Carbon-site zirconium in 3C-silicon carbide (charge state +2, Zr relaxed off-center, resembling an interstitial–vacancy pair, free-carrier scattering neglected) was studied in r2SCAN + T-matrix and Boltzmann transport (remark: this method missed its lab check on dopants that give free carriers; the defect's scattering is probably a little low; may not be converged in the phonon mesh), where its defect concentration for a 10% reduction in lattice thermal conductivity at 300 K equals 1.4e+18 cm⁻³ and its defect concentration for a 50% reduction in lattice thermal conductivity at 300 K equals 2.8e+19 cm⁻³.